{"formula": "Hf1 Ti2", "sg": "P6/mmm", "case": "(11-21) slab", "xc": "r²SCAN", "E_vac − EF [eV]": 3.5}
{"formula": "Al1 Mn1 Th1", "sg": "Imma", "case": "(001) slab", "xc": "r²SCAN", "E_vac − EF [eV]": 3.3}
{"formula": "MoMn", "sg": "Fd-3m", "case": "(110) surface", "xc": "GGA-PBEsol", "E_vac − EF [eV]": 4.7}
{"formula": "BaIn2Ge6As2", "sg": "R-3m", "case": "(10-17) surface", "xc": "r²SCAN", "E_vac − EF [eV]": 4.2}
{"formula": "Co2BeB", "sg": "P-6m2", "case": "(11-20) surface", "xc": "r²SCAN", "E_vac − EF [eV]": 4.6}
{"formula": "Mn2AsTe", "sg": "P-6m2", "case": "(0001) surface", "xc": "r²SCAN", "E_vac − EF [eV]": 5.0}
{"formula": "Sc2Fe3Si", "sg": "P63/mmc", "case": "(10-11) surface", "xc": "GGA-PBEsol", "E_vac − EF [eV]": 3.3}
{"formula": "Ni2 Y5", "sg": "C2/c", "case": "(100) slab, without spin polarization", "xc": "r²SCAN", "E_vac − EF [eV]": 2.9}